Calculated properties

harmonic transition-state theory on RPBE//rev-vdW-DF2 gives the reaction Ta(N(CH3)2)5* → Ta(CH3NCH2)(N(CH3)2)4* + H* on Al-terminated Al3Ta(110) (remark: the barrier may be too low, as DFT didn't follow the whole path) a log10 of the reverse rate coefficient in s⁻¹ per surface site at 300 °C, for unit coverages of the reacting species of 10.2 and a log10 of the reactive uptake coefficient per gas-surface collision at T = 300 °C of -19.2. harmonic transition-state theory on optB88-vdW//rev-vdW-DF2 gives the reaction Al(C2H5)2(acac)* → Al(C2H5)2* + acac* on Al/Ir-terminated IrAl(110) (acac: acetylacetonate) (remark: the same calculation in rev-vdW-DF2 missed its lab check on barriers; the barrier may be far too high, as the path may not begin at the reactant's lowest pose) a log10 of the reverse rate coefficient in s⁻¹ per surface site at 300 °C, for unit coverages of the reacting species of 10.8 and a log10 of the reactive uptake coefficient per gas-surface collision at T = 300 °C of 0.0. harmonic transition-state theory on r²SCAN+rVV10//rev-vdW-DF2 predicts that the formation of CH2CHC* and H* from CH3CHC* on the Mo/N-terminated β-Mo2N(001) slab (remark: the same calculation in rev-vdW-DF2 missed its lab check on barriers; the program warned about an electronic state) has a log10 of the reverse rate coefficient in s⁻¹ per surface site at 300 °C, for unit coverages of the reacting species of 4.8. harmonic transition-state theory on rev-vdW-DF2 gives the reaction Ru(EtCp)(dmpd)* + H* → Ru(dmpd)* + EtCpH* on Ru(0001) (EtCpH: 1-ethylcyclopentadiene, dmpd: 2,4-dimethylpentadienyl) (remark: this method missed its lab check on barriers; the path may rise further; only an estimate, as no saddle converged) a log10 of the reverse rate coefficient in s⁻¹ per surface site at 300 °C, for unit coverages of the reacting species of -9.1. harmonic transition-state theory on optB88-vdW//rev-vdW-DF2 gives the reaction Al(N(CH3)2)3* + CuI* → Al(N(CH3)2)3I* + Cu* on Al-terminated θ-CuAl2(001) (remark: the same calculation in rev-vdW-DF2 missed its lab check on barriers; the surface itself rearranges; the saddle is only one stage's, and another may be higher; DFT didn't follow the whole path) a log10 of the reverse rate coefficient in s⁻¹ per surface site at 300 °C, for unit coverages of the reacting species of 3.6. harmonic transition-state theory on rev-vdW-DF2 gives the loss of one I atom from adsorbed MoOI2 to the Mo(321) surface, leaving MoOI* and I* (remark: this method missed its lab check on barriers) a log10 of the reverse rate coefficient in s⁻¹ per surface site at 300 °C, for unit coverages of the reacting species of 9.1. harmonic transition-state theory on r²SCAN+rVV10//rev-vdW-DF2 gives CoH(PF3)2* dissociation into CoH(PF3)* and PF3* on the Al/Co-terminated CoAl(110) surface (remark: the same calculation in rev-vdW-DF2 missed its lab check on barriers; a ligand is bound by another atom than usual; the energy of spin polarization is rev-vdW-DF2's; the program warned about an electronic state; may be too high, as its change with spin is borrowed; no saddle, as the path falls straight to the products; the slab's lower magnetic state isn't used) a log10 of the reverse rate coefficient in s⁻¹ per surface site at 300 °C, for unit coverages of the reacting species of 6.6. harmonic transition-state theory on optB88-vdW//rev-vdW-DF2 predicts that the bond scission of adsorbed SiHN(CH3)2 that gives N(CH3)2* and SiH* on Si-terminated WSi2(112) with the tetragonal crystal structure (remark: the same calculation in rev-vdW-DF2 missed its lab check on barriers) has a log10 of the reverse rate coefficient in s⁻¹ per surface site at 300 °C, for unit coverages of the reacting species of 10.0.